Simulation summary

a free-standing (100) film of 8 cation layers cut from tetragonal (P42/nmc) HfO2, indexed on a 3.6 × 3.6 × 5.2 Å cell, with 3 NH3 taken up on each face per 37 Å² cell
functional: PBEsol on r2SCAN+rVV10 geometries
remark: not checked against measurements; rough, as the bare film leaves this phase
integral adsorption energy per NH3, starting from the uncovered film (negative for exothermic uptake): -0.780 eV

substrate-free Hf0.5Zr0.5O2 film with a thickness of 6 cation layers, cut parallel to the (001) plane of the polar Pca21 crystal, polar axis c, Hf and Zr in alternate planes, at -1.5% biaxial strain, with 1 × (OH⁻ added on the positive face and H⁺ added on the negative face) per 26 Å² cell
functional: r2SCAN+rVV10
remark: not checked against measurements; rough, as the bare film leaves this phase
reaction energy ΔE per +/− charge pair deposited on the surfaces of the adsorbate-free slab, with H2O as reactant (negative if downhill): -0.797 eV